Crystal & Space group & Method & Remark & Alloy formation enthalpy from the P4/mmm parent compounds Sc₅Ag₄Si and Sc₅Ag₄Sn [meV atom⁻¹] \\
\hline
tetragonal Sc₁₀Ag₈SnSi & I4/mmm, no. 139 & r²SCAN+SOC & doubtful: it includes the strain energy of another functional's geometry & 11.64 \\